When the neutral niobium vacancy ($\mathrm{V_{Nb}}$) in HfTaNbC$_{3}$ (space group Imm2, #44) (30-atom cell, from the pure elements) is calculated with DFT-PBEsol, the formation energy is 5.73 eV.
We ran DFT-r2SCAN on a neutral tellurium antisite on the bismuth site ($\mathrm{Te_{Bi}}$) in bismuth oxytelluride (Bi$_{2}$O$_{2}$Te) (space group I4/mmm, #139) (25-atom cell) and found that its density of states within about 0.4 eV of the Fermi level is 0.122 states/eV per atom.
When PtTe (space group R$\bar{3}$m, #166) is calculated with WC, the density of states within about 0.2 eV of the Fermi level is 0.479 states/eV per atom and the mean Fermi velocity is 7.600 10⁵ m/s.
We ran DFT-PBE on Zn$_{6}$SeTe$_{5}$ (space group C2, #5) (remark: doubtful: it includes the strain energy of another functional's geometry) and found that its formation energy is -0.48 eV/atom.
When beta-tritin tetranitride (space group P6$_{3}$/m, #176) is calculated with DFT-r2SCAN, the shear modulus (Hill average) is 38.35 GPa, the Young's modulus (Hill average) is 104.5 GPa, the elastic constant C11 is 165.5 GPa, the elastic constant C12 is 113.2 GPa, the elastic constant C13 is 78.10 GPa and the elastic constant C33 is 274.4 GPa. In experiments on Sn3N4 (γ, spinel, Fd-3m), the shear modulus is 64 GPa (nanoindentation).
When the neutral nitrogen vacancy ($\mathrm{V_{N}}$) (next to 1 B) in AlBN$_{2}$ (space group P3m1, #156) (36-atom cell) is calculated with PBE+D3(BJ), the theoretical widest gap near the Fermi level is 2.642 eV and the theoretical gap between filled and empty levels is 0.687 eV.
We ran DFT-PBEsol on the (110) surface of V2HfSi (space group Fm-3m) (4.3 Å film) (remark: doubtful) and found that its surface energy is 1.88 J/m2.
We ran PET-MAD-S 1.6 (machine-learned potential) on a (010) slab of TiTaAgAl$_{3}$ (space group Amm2, #38) (6.0 Å film) and found that its surface energy is 1.98 J/m2.